Simulation summary

wurtzite AlP [P6₃mc], (0001) plane strained biaxially by -1% by revPBE+D3(BJ) → computed lowest direct band-gap energy E_dir 2.749 eV [measured: unstrained AlP (zincblende, F-43m): smallest direct gap = 3.62 eV (300 K, excitonic gap, photoluminescence)]
monoclinic ZrPtS₄ [P2/m] by LAK → computed lowest direct band-gap energy E_dir 1.228 eV